RPBE//rev-vdW-DF2 run on elementary step CH3CC* → CH3C* + C* on the Al-terminated (110) surface of γ-phase TiAl finished: activation energy from the adsorbed reactant = 1.30 eV